Computed values

Compound; System; Theory; Remark; Bader charge of the Mn solute [e]; Magnetic moment at the Mn solute site [Bohr magnetons]
Mn impurity at the Σ27 (115)/[1-10] symmetric tilt grain boundary in fcc Cu; substituting for Cu, 1.0 solute atoms per nm²; DFT-r2SCAN; may depend on the cell's size; 0.75; 4.05